Calculated properties

DFT-HSE06 predicts that a C dangling bond (backed by three Si) with added OH near the interface of SiO2 on the polar faces of 4H-SiC (distance from interface 2 0.9 Å, within 4H-SiC, (000-1) C-face in contact with SiO2) (remark: one site in one model; this method missed its lab check) has an isotropic C-13 hyperfine coupling of the atom with the most spin (charge state +1) of 12.4 MHz.